Q: What does DFT (PBEsol) give for Ga_Ge in Mg₄Ir₂GeSi (space group P-6m2, hexagonal) (1 in every 4 substituted)?
A: The energy of substitution is 0.21 eV.

Q: What does SG4 give for Ir_Mo in Mo₂Ga₂C (space group P6₃/mmc, hexagonal) (1 in every 16 substituted) (remark: doubtful: it includes the strain energy of another functional's geometry)?
A: The energy of substitution is 1.21 eV.

Task: estimate the hybrid DFT (HSE06) result for Ta_Hf in HfTe₃ (hafnium tritelluride) (space group P2₁/m, monoclinic) (1 in every 8 substituted) (remark: doubtful: it includes the strain energy of another functional's geometry).
Answer: energy of substitution 1.39 eV

Q: What does rMS-RPBEl give for La_Sr in Sr₂MgAg (space group Fm-3m, cubic) (1 in every 16 substituted)?
A: The energy of substitution is -0.17 eV.

Task: estimate the DFT (PBEsol) result for As_Si (next to 5 Hf, 3 Pd and 1 Si) in Hf₂PdSi₂ (space group C2/m, monoclinic) (1 in every 12 substituted).
Answer: energy of substitution 0.60 eV

Q: What does PET-OMat-S (machine-learned potential) give for Ge_Sn (site 1 of 2) in SrCaSn₂Te₄ (space group P2/m, monoclinic) (1 in every 8 substituted)?
A: The energy of substitution is 0.70 eV.

Task: estimate the hybrid DFT (HSE06) result for Hg substituting for Zn (site 2 of 2) in MgCd2Zn2O5 (space group Cm) (1 in 6).
Answer: energy of substitution 2.86 eV

Task: estimate the DFT (r2SCAN) result for Al_Ga (site 2 of 3) in Ca₂Pd₃AuGa₄ (space group C222, orthorhombic) (1 in every 12 substituted).
Answer: energy of substitution -0.15 eV

Q: What does hybrid DFT (HSE06) give for As_N (site 1 of 3) in Ga₃AlN₃P (space group Pm, monoclinic) (1 in every 12 substituted) (remark: doubtful: it includes the strain energy of another functional's geometry)?
A: The energy of substitution is 2.02 eV.

Q: What does DFT (LDA) give for Se_Te (next to 3 Ta) in Hf₂TaS₄Te₂ (space group P3m1, trigonal) (1 in every 8 substituted) (remark: doubtful: it includes the strain energy of another functional's geometry)?
A: The energy of substitution is -0.69 eV.

Q: What does DFT (PBEsol) give for Nb_Ta (site 1 of 2) in TaWMoP₃ (space group P-6m2, hexagonal) (1 in every 6 substituted)?
A: The energy of substitution is -0.25 eV.

Task: estimate the DFT (PBEsol) result for Hf_Sc (next to 10 In and 2 Sc) in Sc₃In₇ (space group P-1, triclinic) (1 in every 9 substituted).
Answer: energy of substitution 0.68 eV

Task: estimate the DFT (r2SCAN) result for Pb_Ag in Ag₂ZnSnS₄ (AZTS) (space group I-42m, tetragonal) (1 in every 8 substituted).
Answer: energy of substitution 0.77 eV

Q: What does DFT (r2SCAN) give for Ru_Ir in LaIr₂CoAl₄ (space group R-3m, rhombohedral) (1 in every 8 substituted)?
A: The energy of substitution is 1.01 eV.

Task: estimate the optB88-vdW result for Bi substituting for Sn in ScPt9Sn2 (space group P4/mmm) (1 in 4) (remark: doubtful: it includes the strain energy of another functional's geometry).
Answer: energy of substitution 1.57 eV

Q: What does PET-MAD-S 1.6+D3(BJ) (machine-learned potential) give for Cd substituting for Cu in CuInTe2 (space group I-42d) (1 in 8)?
A: The energy of substitution is -0.36 eV.

Q: What does hybrid DFT (HSE06) give for Ir_Nb in Ba₂LaNbO₆ (space group C2/m, monoclinic) (1 in every 4 substituted) (remark: doubtful: two programs disagree under PBEsol)?
A: The energy of substitution is 7.72 eV.

Q: What does hybrid DFT (HSE06) give for iridium-site vanadium in Sc₂Ir₂O₇ (space group Fd-3m, cubic) (1 in every 8 substituted) (remark: doubtful: the cells may be in different spin or electronic states, so their differences needn't come from the stated change)?
A: The energy of substitution is -7.48 eV.

Q: What does r2SCAN+SOC give for Pt_Pd (site 1 of 2) in MgPd₂Cu (space group I4/mmm, tetragonal) (1 in every 16 substituted) (remark: doubtful: it includes the strain energy of another functional's geometry)?
A: The energy of substitution is -0.15 eV.

Task: estimate the r2SCAN+rVV10 result for Sb_Se (next to 4 Hg) in Mg₃Hg₂Se₅ (space group I-4m2, tetragonal) (1 in every 25 substituted).
Answer: energy of substitution 1.59 eV

Q: What does MACE-MPA-0 (machine-learned potential) give for Co_Rh in half-Heusler ScRhTe (1 in every 8 substituted)?
A: The energy of substitution is 0.94 eV.

Q: What does hybrid DFT (HSE06) give for W_Sc in MgSc₂Al₉ (space group P4/mmm, tetragonal) (1 in every 8 substituted)?
A: The energy of substitution is 2.28 eV.

Q: What does MACE-MPA-0 (machine-learned potential) give for W_Mo in MoVSe₂Te₂ (space group P3m1, trigonal) (1 in every 4 substituted) (remark: doubtful: it includes the strain energy of another functional's geometry)?
A: The energy of substitution is 0.49 eV.

Task: estimate the PET-MAD-S 1.6 (machine-learned potential) result for Te_At in PbAt₂ (space group C2/m, monoclinic) (1 in every 24 substituted) (remark: doubtful: it includes the strain energy of another functional's geometry).
Answer: energy of substitution 0.99 eV

Q: What does r2SCAN+SOC give for Y_Ta (site 1 of 2) in 6R-tantalum(IV) selenide (1 in every 8 substituted) (remark: doubtful: it includes the strain energy of another functional's geometry)?
A: The energy of substitution is -1.76 eV.

Q: What does hybrid DFT (HSE06) give for Zn_In (next to 6 Ag and 2 In) in Sr₃Ag₈In₃ (space group C2/m, monoclinic) (1 in every 6 substituted) (remark: doubtful: it includes the strain energy of another functional's geometry)?
A: The energy of substitution is 0.29 eV.

Q: What does DFT (PBEsol) give for Y_Zr in LiZrPdAl (space group F-43m, cubic) (1 in every 8 substituted)?
A: The energy of substitution is 0.41 eV.

Q: What does DFT (PBEsol) give for Pd_Pt (4-fold site) in La₂CoPt₃Ge₄ (space group C222, orthorhombic) (1 in every 9 substituted)?
A: The energy of substitution is 0.26 eV.

Q: What does HSE06+D3(BJ) give for Br substituting for Se (6-fold site) in Sb2Se2Te (space group R3m) (1 in 14) (remark: doubtful: it includes the strain energy of another functional's geometry)?
A: The energy of substitution is 0.28 eV.

Task: estimate the hybrid DFT (HSE06) result for Rh_Ga in wurtzite gallium monoarsenide (space group P6₃mc, hexagonal) (1 in every 24 substituted).
Answer: energy of substitution 1.67 eV

Task: estimate the MS-PBEl result for Cu_Pd in Ti₆PdAu (space group Pm-3, cubic) (1 in every 4 substituted) (remark: doubtful: it includes the strain energy of another functional's geometry).
Answer: energy of substitution 1.32 eV

Task: estimate the DFT (r2SCAN) result for As substituting for Te (site 6 of 6) in Cd2ZnTe3 (space group P1) (1 in 12).
Answer: energy of substitution 1.48 eV